Calculated properties

| compound | space group | system | method | remark | result | observed |
|---|---|---|---|---|---|---|
| tetragonal BAlN2 | P-4m2 | - | PBEsol | - | lattice constant a 2.796 Å; lattice constant c 4.126 Å; density 3.389 g/cm³; mean distance to the nearest neighbour 1.693 Å | - |
| orthorhombic Ta3Zr3Sb2 | Pmm2 | - | r2SCAN | doubtful: it includes the strain energy of another functional's geometry | formation energy -0.24 eV per atom | - |
| tetragonal Ba2TiSnO6 | P4/mmm | biaxially strained by -0.5% in the (001) plane | HSE06 | - | computed smallest direct gap 3.453 eV | - |
| InSi2PO8 | I-4m2 | - | PET-MAD-S 1.6 (machine-learned potential) | without LO-TO splitting | highest zone-center phonon 1140 cm⁻¹ | - |
| 2H-stannic sulfide | - | - | PBE+D3(BJ) | - | computed smallest direct gap 1.700 eV | smallest direct gap 2.88 eV (CdI2 type (C6), direct transition, optical absorption) |
| tetradymite-type Sb2SeTe2 | R-3m | +1.5% biaxial strain in the (0001) plane, other dimensions held | PBE+D3(BJ) | - | lowest optical phonon at the zone centre (negative if imaginary) 47.14 cm⁻¹ | - |
| rhombohedral HgZnTe2 | R-3m | - | LDA | - | density of states within about 0.2 eV of the Fermi level 0.528 states/eV per atom; mean Fermi velocity 6.467 10⁵ m/s | - |
| trigonal CoAl2 | P-3m1 | - | SevenNet-0 (machine-learned potential) | - | lowest optical phonon at the zone centre (negative if imaginary) 186.8 cm⁻¹ | - |
| β-trisilicon tetranitride | - | biaxially strained by -2.4% in the (0001) plane | LDA | - | computed band gap 3.73 eV | unstrained Si3N4 (amorphous): band gap 5.0 eV (approximate value) |
| tetragonal Cd2SSe | P4/nmm | - | PET-MAD-S 1.6 (machine-learned potential) | doubtful: it includes the strain energy of another functional's geometry | formation energy -0.70 eV per atom | - |
| trigonal NiAl2 | P-3m1 | - | PBEsol | - | formation energy -0.30 eV per atom | - |
| Mn2CuAl | Pmmm | - | PBEsol | - | formation energy 0.01 eV per atom | - |